Compound; Space group; Case; Method; Remark; Result
CaLaIrZn; No. 38; under uniaxial strain of -2.25% in the [001] direction; DFT-HSE06; -; volume 25 Å³ per atom
Rb2Ga2As2O; C2/m; -; DFT-PBEsol; -; volume 24 Å³ per atom
SrGeH6; No. 225; -; DFT-PBEsol; -; formation energy 0.1 eV per atom
FeSn8; No. 189; -; DFT-PBEsol; -; lowest optical phonon at the zone centre (negative if imaginary) 43.14 cm⁻¹
Rb2SBr4; No. 139; +4.5% shear deformation between [100] and [001]; rSCAN; -; mean electron effective mass 0.75 electron masses
CuAlW2O8; P-3m1; -; MACE-MPA-0 (machine-learned potential); without LO-TO splitting; highest zone-center phonon frequency 938 cm⁻¹
CrCo2Ge; No. 123; -1.6% (110) biaxial strain; OFR2; -; "density of states within about 0.2 eV of the Fermi level 0.446 states/eV per atom; mean Fermi velocity 2.699 10⁵ m/s; spin polarisation near the Fermi level 97.06 %; largest spin moment on one atom 2.198 μB"
Ti2VTe4; No. 2; +1.6% (001) biaxial strain; DFT-PBEsol; -; net magnetic moment 0.0 μB per atom